Simulation summary

* VIrAl2 in Fm-3m, (110) surface, 4.3 Å film: DFT (PBEsol) WF 4.50 eV
* Zr2Ni2GeSb in I-42d, (110) surface, 4.2 Å film: DFT (r2SCAN) WF 3.86 eV
* Sc3Zr2Co2, film with its surfaces parallel to the (001) planes, around 15 Å in thickness, indices relative to the ordered structure's axes: DFT (r2SCAN) WF 2.69 eV
* Ni8ZnSi2 in Immm, (001) face, 10.6 Å thick film: DFT (r2SCAN) WF 4.99 eV